First-principles data

We ran HSEsol on AuYO2 (R-3m) and found that its calculated smallest direct gap is 3.44 eV, its ρ is 8.24 g cm⁻³ and its decomposition energy (negative if stable) is 67 meV/atom.